Computed values

Q: What does HSE give for interstitial K in 3C-SiC [F-43m] (in the lowest form on its migration path) (remark: not checked against measurements)?
A: The P_min (q = +1, EF at VBM), lowest principal value of the elastic dipole tensor Pij (P > 0 for expansion) is 11.2 eV, the elastic dipole P_mid (intermediate eigenvalue, positive for outward expansion of the crystal), charge +1, EF = VBM is 11.2 eV and the P_max(q = +1, EF = E_VBM), largest eigenvalue of the elastic dipole tensor (positive = expansion) is 62.5 eV.

Task: estimate the HSE result for Bi incorporated on the Si sublattice in sinoite (disilicon dinitride oxide) (most stable geometry for each charge state) (remark: the supercell may bias an open shell's anisotropy; not checked against measurements).
Answer: lowest eigenvalue of the elastic dipole tensor in charge state 0 (positive for lattice expansion) 7.1 eV, median of the three elastic dipole tensor eigenvalues for the defect with charge 0 (positive when the crystal tends to expand) 10.3 eV and largest eigenvalue of the defect force-dipole tensor at charge 0 (positive when the defect expands the lattice) 21.7 eV

Q: What does HSE give for Ca on La's site next to F on O's site in rhombohedral LaAlO3 [R-3c] (in its lowest form at each charge) (remark: rough, as the host's stress is far from linear; the supercell may bias an open shell's anisotropy; depends on the cell's size; not checked against measurements)?
A: The P_min (q = +1, EF at VBM), lowest principal value of the elastic dipole tensor Pij (P > 0 for expansion) is -14.7 eV, the elastic dipole P_mid (intermediate eigenvalue, positive for outward expansion of the crystal), charge +1, EF = VBM is -3.8 eV and the P_max(q = +1, EF = E_VBM), largest eigenvalue of the elastic dipole tensor (positive = expansion) is 16.3 eV.

Q: What does r²SCAN give for a vacant O site paired with La incorporated on the Hf sublattice in m-hafnium oxide (most stable geometry for each charge state) (remark: not checked against measurements)?
A: The P_min (q = +1, EF at VBM), lowest principal value of the elastic dipole tensor Pij (P > 0 for expansion) is 5.1 eV, the elastic dipole P_mid (intermediate eigenvalue, positive for outward expansion of the crystal), charge +1, EF = VBM is 12.2 eV and the P_max(q = +1, EF = E_VBM), largest eigenvalue of the elastic dipole tensor (positive = expansion) is 16.7 eV.

Task: estimate the DD-r2SCAN result for a vacant O site paired with Cl incorporated on the O sublattice in argutite (germanium dioxide) (at the global minimum of its migration energy profile) (remark: not checked against measurements).
Answer: P_min (q = +1, EF at VBM), lowest principal value of the elastic dipole tensor Pij (P > 0 for expansion) -2.5 eV, elastic dipole P_mid (intermediate eigenvalue, positive for outward expansion of the crystal), charge +1, EF = VBM 13.7 eV and P_max(q = +1, EF = E_VBM), largest eigenvalue of the elastic dipole tensor (positive = expansion) 21.7 eV

Task: estimate the GGA-PBEsol result for an interstitial Fe atom in gallium nitride (GaN) (at the global minimum of its migration energy profile) (remark: a rival form or path lies close; the supercell may bias an open shell's anisotropy; not checked against measurements).
Answer: P_min (q = +1, EF at VBM), lowest principal value of the elastic dipole tensor Pij (P > 0 for expansion) 16.3 eV, elastic dipole P_mid (intermediate eigenvalue, positive for outward expansion of the crystal), charge +1, EF = VBM 17.6 eV and P_max(q = +1, EF = E_VBM), largest eigenvalue of the elastic dipole tensor (positive = expansion) 18.8 eV

Task: estimate the DD-r2SCAN result for Sb incorporated on the Sn sublattice paired with Ga incorporated on the Sn sublattice in cassiterite (tin dioxide) (most stable geometry for each charge state) (remark: not checked against measurements).
Answer: lowest eigenvalue of the elastic dipole tensor in charge state 0 (positive for lattice expansion) -13.8 eV, median of the three elastic dipole tensor eigenvalues for the defect with charge 0 (positive when the crystal tends to expand) -11.5 eV and largest eigenvalue of the defect force-dipole tensor at charge 0 (positive when the defect expands the lattice) -7.7 eV

Q: What does HSE give for C on O's site next to Y on Hf's site in HfZrO4 [Pc] (an ordered alloy, in its lowest form at each charge) (remark: not checked against measurements)?
A: The P_min (q = -1, EF at VBM), lowest principal value of the elastic dipole tensor Pij (P > 0 for expansion) is 7.2 eV, the elastic dipole P_mid (intermediate eigenvalue, positive for outward expansion of the crystal), charge -1, EF = VBM is 11.2 eV and the P_max(q = -1, EF = E_VBM), largest eigenvalue of the elastic dipole tensor (positive = expansion) is 23.9 eV.

Task: estimate the HSE result for Pt on Si's site next to Se on Si's site in diamond cubic Si [Fd-3m] (in its lowest form at each charge) (remark: the spin is unsure).
Answer: lowest eigenvalue of the elastic dipole tensor in charge state 0 (positive for lattice expansion) -9.5 eV, median of the three elastic dipole tensor eigenvalues for the defect with charge 0 (positive when the crystal tends to expand) 5.8 eV and largest eigenvalue of the defect force-dipole tensor at charge 0 (positive when the defect expands the lattice) 7.1 eV

Task: estimate the DD-r2SCAN result for Ga incorporated on the Al sublattice paired with F incorporated on the O sublattice in θ-alumina (most stable geometry for each charge state) (remark: not checked against measurements).
Answer: P_min (q = -1, EF at VBM), lowest principal value of the elastic dipole tensor Pij (P > 0 for expansion) 6.7 eV, elastic dipole P_mid (intermediate eigenvalue, positive for outward expansion of the crystal), charge -1, EF = VBM 9.4 eV and P_max(q = -1, EF = E_VBM), largest eigenvalue of the elastic dipole tensor (positive = expansion) 12.7 eV

Q: What does r²SCAN give for As on Ge's site next to As on Ge's site in diamond-cubic Ge [Fd-3m] (in its lowest form at each charge)?
A: The lowest eigenvalue of the elastic dipole tensor in charge state 0 (positive for lattice expansion) is 0.7 eV, the median of the three elastic dipole tensor eigenvalues for the defect with charge 0 (positive when the crystal tends to expand) is 0.7 eV and the largest eigenvalue of the defect force-dipole tensor at charge 0 (positive when the defect expands the lattice) is 7.3 eV.

Task: estimate the r²SCAN result for Zr incorporated on the La sublattice paired with F incorporated on the O sublattice in A-lanthanum oxide (most stable geometry for each charge state) (remark: the supercell may bias an open shell's anisotropy; not checked against measurements).
Answer: P_min (q = +1, EF at VBM), lowest principal value of the elastic dipole tensor Pij (P > 0 for expansion) -5.9 eV, elastic dipole P_mid (intermediate eigenvalue, positive for outward expansion of the crystal), charge +1, EF = VBM -1.8 eV and P_max(q = +1, EF = E_VBM), largest eigenvalue of the elastic dipole tensor (positive = expansion) 0.0 eV

Q: What does HSE give for C on As's site next to Sn on Ga's site in zinc-blende GaAs [F-43m] (in its lowest form at each charge)?
A: The lowest eigenvalue of the elastic dipole tensor in charge state 0 (positive for lattice expansion) is -8.2 eV, the median of the three elastic dipole tensor eigenvalues for the defect with charge 0 (positive when the crystal tends to expand) is -8.2 eV and the largest eigenvalue of the defect force-dipole tensor at charge 0 (positive when the defect expands the lattice) is -7.3 eV.

Task: estimate the DD-r2SCAN result for Ti incorporated on the Al sublattice paired with Ca incorporated on the Al sublattice in aluminum nitride (AlN) (most stable geometry for each charge state) (remark: not checked against measurements).
Answer: P_min (q = +1, EF at VBM), lowest principal value of the elastic dipole tensor Pij (P > 0 for expansion) 18.3 eV, elastic dipole P_mid (intermediate eigenvalue, positive for outward expansion of the crystal), charge +1, EF = VBM 19.9 eV and P_max(q = +1, EF = E_VBM), largest eigenvalue of the elastic dipole tensor (positive = expansion) 22.3 eV

Q: What does HSEsol give for Mg incorporated on the Ga sublattice paired with Al incorporated on the Ga sublattice in β-gallium oxide (most stable geometry for each charge state) (remark: not checked against measurements)?
A: The P_min (q = -1, EF at VBM), lowest principal value of the elastic dipole tensor Pij (P > 0 for expansion) is -0.7 eV, the elastic dipole P_mid (intermediate eigenvalue, positive for outward expansion of the crystal), charge -1, EF = VBM is -0.3 eV and the P_max(q = -1, EF = E_VBM), largest eigenvalue of the elastic dipole tensor (positive = expansion) is 0.1 eV.

Q: What does r²SCAN give for an interstitial Ge atom in α-calcium fluoride (at the global minimum of its migration energy profile) (remark: not checked against measurements)?
A: The lowest eigenvalue of the elastic dipole tensor in charge state 0 (positive for lattice expansion) is 19.1 eV, the median of the three elastic dipole tensor eigenvalues for the defect with charge 0 (positive when the crystal tends to expand) is 19.3 eV and the largest eigenvalue of the defect force-dipole tensor at charge 0 (positive when the defect expands the lattice) is 19.3 eV.

Q: What does r²SCAN give for a vacant S site paired with Al incorporated on the Zn sublattice in zinc-blende ZnS [F4̄3m] (most stable geometry for each charge state) (remark: not checked against measurements)?
A: The P_min (q = -1, EF at VBM), lowest principal value of the elastic dipole tensor Pij (P > 0 for expansion) is -12.3 eV, the elastic dipole P_mid (intermediate eigenvalue, positive for outward expansion of the crystal), charge -1, EF = VBM is -11.9 eV and the P_max(q = -1, EF = E_VBM), largest eigenvalue of the elastic dipole tensor (positive = expansion) is -3.1 eV.

Task: estimate the DD-r2SCAN result for Ti incorporated on the Zr sublattice paired with La incorporated on the Zr sublattice in m-zirconia (most stable geometry for each charge state) (remark: the supercell may bias an open shell's anisotropy; not checked against measurements).
Answer: P_min (q = -2, EF at VBM), lowest principal value of the elastic dipole tensor Pij (P > 0 for expansion) 9.9 eV, elastic dipole P_mid (intermediate eigenvalue, positive for outward expansion of the crystal), charge -2, EF = VBM 14.1 eV and P_max(q = -2, EF = E_VBM), largest eigenvalue of the elastic dipole tensor (positive = expansion) 26.7 eV

Task: estimate the HSE result for N incorporated on the O sublattice paired with Ag incorporated on the Zn sublattice in zinc oxide (ZnO) (most stable geometry for each charge state) (remark: not checked against measurements).
Answer: P_min (q = -1, EF at VBM), lowest principal value of the elastic dipole tensor Pij (P > 0 for expansion) 5.7 eV, elastic dipole P_mid (intermediate eigenvalue, positive for outward expansion of the crystal), charge -1, EF = VBM 7.9 eV and P_max(q = -1, EF = E_VBM), largest eigenvalue of the elastic dipole tensor (positive = expansion) 7.9 eV

Q: What does HSE give for Au on In's site in zinc-blende InP [F-43m] (in its lowest form at each charge)?
A: The P_min (q = -1, EF at VBM), lowest principal value of the elastic dipole tensor Pij (P > 0 for expansion) is -6.8 eV, the elastic dipole P_mid (intermediate eigenvalue, positive for outward expansion of the crystal), charge -1, EF = VBM is -1.8 eV and the P_max(q = -1, EF = E_VBM), largest eigenvalue of the elastic dipole tensor (positive = expansion) is -1.8 eV.